Lu2ZrO5 (Cmc21, #36), start: r²SCAN by GW (G₀W₀@r2SCAN) -> computed band gap 6.5 eV
NaInSb2 (P-421m, #113) by HSE06 hybrid DFT -> computed band gap 0.7 eV